Simulation summary

formula	symmetry	functional	mean density of states in a window of roughly ±0.4 eV centred on EF [states/eV per atom]
Sc3ZrSb2	P-4m2	PBEsol	0.859
SrCa2Ag9	C2/m	r²SCAN	0.396